| crystal | case | theory | remark | result |
|---|---|---|---|---|
| one Ca atom on a free-standing 1H-NbS2 monolayer with a top-bottom S vacancy pair at the closest possible separation | - | r²SCAN+rVV10 on rev-vdW-DF2 geometries | this method missed its lab check; noisy, as this method makes the sheet falsely magnetic | energy relative to the free atom (at the transition state for passing through) -2.17 eV; energy relative to an adatom on the pristine sheet (at the transition state for passing through) 3.16 eV |
| interstitial O in a stack of monoclinic HfO2(001) between TaN(001) electrodes | 3.4 Å inside the electrode from interface 1, 7.5×10¹³ per cm² | HSE06 hybrid DFT | one site in one model; includes a wider rearrangement of the stack; only its sign was checked against measurements | shift of the electron barrier (positive if the effective work function rises) -0.04 eV |
| amorphous HfO2 with 6.7 OH per nm² | reaction O-H* + BCl3 → O-BCl2* + HCl, 1.19 nm² cell | HSE06-D3(BJ)//r²SCAN+rVV10 | r2SCAN+rVV10 missed its lab check on barriers; one patch of a glass that a learned potential made; the products lie above the transition state; the saddle covers only an earlier part of the step | transition-state energy (relative to the separated reactants) -2.04 eV |
| the reaction CH3O* → HCHO* + H* on Ir(211) | - | RPBE//rev-vdW-DF2 | not checked against measurements | reaction energy (each species adsorbed separately) -0.45 eV |
| amorphous 3:1:2 indium-gallium-zinc oxide | O atom (bonded to 2 In, 1 Ga and 1 Zn; 3.60 Å from the defect) at an O vacancy (charge 0; the missing O was bonded to 1 In, 1 Ga and 2 Zn; nearest metals Ga at 1.8 Å, Zn at 1.9 Å, Zn at 2.4 Å, In at 2.5 Å and In at 3.4 Å) | r2SCAN meta-GGA | not checked against measurements; a learned potential made the glass; with the core hole its sign may differ | initial-state O 1s binding-energy shift (relative to its element's mean in the defect-free film) -0.28 eV; initial-state O 1s binding-energy shift (relative to the same atom without the defect) 0.04 eV |
| gas-phase reaction Zr(OMe)4(NH2Me) → Zr(OMe)4 + MeNH2 | - | PBE0-D3(BJ) | not checked against measurements | bond dissociation enthalpy at 298 K 59.5 kJ/mol; reaction entropy at 298 K and 1 bar 139 J/(mol K) |
| CHCOH adsorbate on Ru(10-15) | - | detailed balance with unit sticking on rev-vdW-DF2 | this method missed its lab check on binding energies | log10 of the desorption rate constant in s⁻¹ (200 °C) -22.9; log10 of the desorption rate constant in s⁻¹ (300 °C) -15.7; log10 of the desorption rate constant in s⁻¹ (400 °C) -10.8 |
| wurtzite gallium mononitride | Ag at the Ga position (Ag_Ga), in the growth that favours it most, with chemical potentials relative to the elements of 0 eV for Ag and -0.27 eV for Ga | r²SCAN with HSE06 band edges | not checked against measurements | formation energy with Fermi level at valence band top (charge +1) 5.01 eV; formation energy with Fermi level at valence band top (charge 0) 5.86 eV; formation energy with Fermi level at valence band top (charge -2) 9.38 eV |